PBEsol+D3(BJ) predicts that Ge on the P site in Al4PAs2Sb (No. 111) (1 of 4 replaced) (remark: doubtful: it includes the strain energy of another functional's geometry) has an energy of substitution of 1.7 eV.

r2SCAN predicts that a (110) slab of Ru3Ni (No. 36) (4.5 Å thick film) has a DOS near EF (about ±0.2 eV) of 1.492 states/eV per atom.